First-principles data

Crystal, System, Functional, Remark, Binding energy E_b of the hafnium 4f7/2 level with respect to the vacuum level of the surface without adsorbates (calibrated to one measured line) [eV]
"hydroxylated monoclinic HfO₂(1̄11) slab carrying 2.3 terminal OH groups, 2.3 bridging OH groups and 2.3 H₂O molecules per square nanometer of surface", "Hf atom (in C6H19HfN3; bonded to 3 N, and to 3 O of the surface) of reacted Hf(NMe2)4 (split into C6H19HfN3 (with H from the slab, on Hf and O) and C2H7N (with H from the slab, with no bond to the surface)), adsorbed at an areal density of 0.76/nm²", PBEsol ΔSCF on r²SCAN+rVV10 geometries, "its lab check passed, but had no case like this; its calibration, in a metal, may not carry over; other products may be lower; less sure for a transition metal in a compound", 20.42